DFT results

Rh₉MoTi₂ [P4/mmm, No. 123], neutral Vac_Rh defect (site 3 of 4), 48-atom supercell / GGA-PBEsol / electronic density of states near the Fermi level (within about 0.4 eV): 0.757 states/eV per atom
TaNbSi2P2 [P4mm], neutral Ta vacancy, 24-atom cell / r2SCAN meta-GGA / electronic density of states near the Fermi level (within about 0.4 eV): 0.235 states/eV per atom
Sc5SiS5 [C2/m], Y substituting for Sc (site 1 of 3), 1 in 20 / r²SCAN+SOC / electronic density of states near the Fermi level (within about 0.4 eV): 0.221 states/eV per atom
WSeTe, Ga substituting for W in a sheet, 25% Ga / HSE06 hybrid DFT / electronic density of states near the Fermi level (within about 0.4 eV): 0.188 states/eV per atom
YZr3C2S2 [P3m1] / GGA-PBEsol / electronic density of states near the Fermi level (within about 0.4 eV): 0.303 states/eV per atom
Mo₅V₅Nb₂ [C2/m, No. 12] / r²SCAN+SOC / electronic density of states near the Fermi level (within about 0.4 eV): 0.890 states/eV per atom
OsRb₂F₆ [Fm3̄m, No. 225], neutral Fᵢ defect, 36-atom supercell / r²SCAN+D3(BJ)-ATM (remark: doubtful: the cells may differ in a second way, such as a distortion that only some of them made, so their differences needn't come from the stated change) / electronic density of states near the Fermi level (within about 0.4 eV): 0.169 states/eV per atom
Mo₂CrC₂ [C2/m, No. 12] / HSE12 / electronic density of states near the Fermi level (within about 0.4 eV): 0.315 states/eV per atom / spin polarization ratio near the Fermi energy: -19.81 % / largest on-site spin moment: 2.474 μ_B
WVGeSi₃ [Amm2, No. 38], neutral Va_Ge defect, 36-atom supercell / HSE06 hybrid DFT / electronic density of states near the Fermi level (within about 0.4 eV): 0.336 states/eV per atom
ScCuSrN [P4/nmm, No. 129] / SOGGA11 / electronic density of states near the Fermi level (within about 0.4 eV): 0.384 states/eV per atom
NiPt₄Ba₂Ge₃ [P4̄m2, No. 115], neutral Vac_Ge defect (4-fold site), 30-atom supercell / optB88-vdW / electronic density of states near the Fermi level (within about 0.4 eV): 0.697 states/eV per atom
Pt2CuGa [P4/mmm], Au substituting for Pt, 25% Au / LDA (VWN) / electronic density of states near the Fermi level (within about 0.4 eV): 0.263 states/eV per atom
CrZrTaC3 [Imm2] / HSE06 hybrid DFT / electronic density of states near the Fermi level (within about 0.4 eV): 0.130 states/eV per atom / spin polarization ratio near the Fermi energy: 19.99 % / largest on-site spin moment: 2.593 μ_B
Sr2CaInN [P4/mmm] / r2SCAN meta-GGA / electronic density of states near the Fermi level (within about 0.4 eV): 0.787 states/eV per atom
Ge₂Sn₃C₃ [Pm, No. 6] / vdW-DF3-opt1 / electronic density of states near the Fermi level (within about 0.4 eV): 0.089 states/eV per atom
CrB-type yttrium monosilicide, Lu_Y defect, substituted fraction x = 1/16 / GGA-PBEsol / electronic density of states near the Fermi level (within about 0.4 eV): 0.536 states/eV per atom
PdTa₂S₆ [C2/m, No. 12], vanadium substitutional on Ta, 25% V substitution / optB88-vdW / electronic density of states near the Fermi level (within about 0.4 eV): 0.176 states/eV per atom
Zr₄C₃Si [P6₃/mmc, No. 194] / HISS (remark: doubtful) / electronic density of states near the Fermi level (within about 0.4 eV): 0.165 states/eV per atom
MnRuNiAl [F-43m], neutral Al-on-Ru antisite, 32-atom cell / GGA-PBEsol / electronic density of states near the Fermi level (within about 0.4 eV): 0.665 states/eV per atom / spin polarization ratio near the Fermi energy: 36.42 % / net spin magnetic moment per cell: 31.93 μ_B / largest on-site spin moment: 3.190 μ_B
Al₃RhSc₃Si₂ [P6̄2m, No. 189], Cd_Al defect, substituted fraction x = 1/9 / r²SCAN+SOC / electronic density of states near the Fermi level (within about 0.4 eV): 0.309 states/eV per atom
PtCoGe₂ [P2₁/m, No. 11], neutral Vac_Ge defect (6-fold site), 32-atom supercell / r2SCAN meta-GGA / electronic density of states near the Fermi level (within about 0.4 eV): 0.419 states/eV per atom
YNi3AlB [P6/mmm], neutral Y vacancy (next to 6 Al, 12 Ni and 2 Y), 36-atom cell / DFT-LDA / electronic density of states near the Fermi level (within about 0.4 eV): 0.529 states/eV per atom
SrMg2Rh2 [I4/mmm], Ca substituting for Mg, 10% Ca / HSE12s / electronic density of states near the Fermi level (within about 0.4 eV): 0.314 states/eV per atom
Au₅Ti₃ [P4/mmm, No. 123], Nb_Ti defect (next to 10 Au), 16.7% Nb substitution / HSE06 hybrid DFT (remark: doubtful: the run may have ended in a false, metastable or unconverged electronic or spin state) / electronic density of states near the Fermi level (within about 0.4 eV): 0.345 states/eV per atom / spin polarization ratio near the Fermi energy: 11.69 % / net spin magnetic moment per cell: 4.371 μ_B / largest on-site spin moment: 0.946 μ_B
Zr₄YN₄ [I4/m, No. 87], P_N defect, substituted fraction x = 1/16 / SOGGA11 / electronic density of states near the Fermi level (within about 0.4 eV): 0.357 states/eV per atom
zinc germanium arsenide [P4̄m2, No. 115] / r2SCAN meta-GGA / electronic density of states near the Fermi level (within about 0.4 eV): 0.051 states/eV per atom
ZrBi [P4/nmm] / GGA-PBEsol / electronic density of states near the Fermi level (within about 0.4 eV): 0.592 states/eV per atom
LaAg8Zn4 [C2/m], neutral C interstitial, 26-atom cell / r²SCAN+D3(BJ)+SOC / electronic density of states near the Fermi level (within about 0.4 eV): 0.342 states/eV per atom
Fe₅MnGe₃ [P3̄1m, No. 162], Mo_Mn defect (8-fold site), substituted fraction x = 1/4 / GAM / electronic density of states near the Fermi level (within about 0.4 eV): 0.906 states/eV per atom / spin polarization ratio near the Fermi energy: -46.47 % / net spin magnetic moment per cell: 48.77 μ_B / largest on-site spin moment: 2.770 μ_B
D03 GaFe₃ [Fm3̄m, No. 225], Si_Fe defect (next to 8 Fe), 4.17% Si substitution / TM / electronic density of states near the Fermi level (within about 0.4 eV): 0.923 states/eV per atom / spin polarization ratio near the Fermi energy: -36.53 % / net spin magnetic moment per cell: 44.75 μ_B / largest on-site spin moment: 2.424 μ_B
In₃PtIr₂Mg₃ [P6̄2m, No. 189] / HSE06 hybrid DFT / electronic density of states near the Fermi level (within about 0.4 eV): 0.338 states/eV per atom
Ag₅Au₅Ba₂ [Pmmm, No. 47] / HSE06 hybrid DFT / electronic density of states near the Fermi level (within about 0.4 eV): 0.337 states/eV per atom